Formula	Case	Functional	Remark	Result
fluorinated (-111) facet of m-HfO2 (θ_F = 18.3 nm⁻²)	Cl atom (bonded to Ta; Cl-Ta 2.26 Å; one of 2 alike) of intact adsorbed TaCl5, adsorbed at a surface density of 0.76 × 10¹⁴ per cm²	r2SCAN ΔSCF on r2SCAN+rVV10 geometries	not checked against measurements; the surface is metastable, as it has a lower form; partly dissociated, with a bond stretched by over 18%; a bond of the surface opens	core-level Cl 2p3/2 binding-energy shift relative to Cl bonded to Ta in gaseous TaCl5, a mean over 5 such atoms 0.51 eV; initial-state part of the Cl 2p3/2 BE shift, referenced to Cl bonded to Ta in gaseous TaCl5, mean over 5 such atoms 1.33 eV; final-state component of the Cl 2p3/2 core-level shift (CLS) vs. Cl bonded to Ta in gas-phase TaCl5, mean of 5 such atoms -0.82 eV
ZrO2(-111) (monoclinic, hydroxylated, bridging OH at 4.5 nm⁻²)	Cl atom (bonded to Mo, and to Zr of the surface; one of 2 alike) of intact adsorbed MoOCl4, adsorbed at a surface density of 0.75 × 10¹⁴ per cm²	PBEsol ΔSCF on r2SCAN+rVV10 geometries	not checked against measurements; a bond of the surface opens	Cl 2p3/2 BE shift (reference: Cl attached to Mo in MoOCl4 vapor) -2.68 eV